formula & space group & functional & remark & alloy formation enthalpy from the Cmmm parent compounds NbCrMo$_4$ and TaCrMo$_4$ [meV/atom] \\
\hline
monoclinic Cr$_2$Mo$_8$NbTa & C2/m & AM05 & doubtful: it includes the strain energy of another functional's geometry & 0.003 \\